First-principles data

MnRh3Ga2 (space group P-3m1), ↑↓↑↓ spin order by rev-vdW-DF2 (remark: doubtful) -> energy relative to the solution from a ferromagnetic initial guess 20.91 meV per Mn atom